When ordered Ga₀.₅Al₀.₅Sb [P3m1, No. 156] (under uniaxial strain of +1.5% in the [1-100] direction) is calculated with PET-OMat-S+D3(BJ) (machine-learned potential), the energy relative to the unstrained cell is 1.545 meV/atom and the uniaxial stress, positive in tension is 1.135 GPa.
We ran GFN1-xTB (tight binding) on SnSi₂Ge₃ [I-4m2, No. 119] (+1.5% equibiaxial strain in (001)) and found that its lowest optical phonon at the zone centre (negative if imaginary) is 48.66 cm⁻¹.